Within HSE06 at r²SCAN's lattice, F on C's site next to Sc on Si's site in 4H-SiC (P63mc) (4H polytype, charge 0, C1 but nearly Cs symmetry, atom: the defect's F, with 1 Si and 1 Sc as neighbours) is found to have a highest single-atom vibrational wavenumber with all other atoms frozen of 700 cm^-1.
Substitutional tin complexed with substitutional oxygen in C (No. 227) (charge +1, Cs symmetry, atom: the defect's O, with 2 C and 1 Sn as neighbours) was studied in PBEsol at r²SCAN's lattice, where its highest single-atom vibrational wavenumber with all other atoms frozen equals 872 cm^-1.